First-principles data

Crystal & Symmetry & Functional & Result \\
\hline
Ca-Ag-Ga compound CaAg3Ga2 & Cmmm & r2SCAN & Bader volume averaged over Ca sites 14.7 Å^3; Bader volume averaged over Ag sites 21.3 Å^3; Bader volume averaged over Ga sites 19.2 Å^3 \\
K2HgO2 & I4/mmm & r²SCAN shifted to the HSE06 gap & refractive index perpendicular to the c axis at 589 nm 1.71; refractive index n in the crystallographic c direction at λ = 589 nm 2.12 \\